compound; system; theory; remark; ferroelectric switching barrier [meV per 10-atom cell]
CuLaP2Se6 monolayer isostructural with monolayer CuInP2S6; uniform P reversal, clamped lattice; DFT-PBEsol; not checked against measurements; 116.15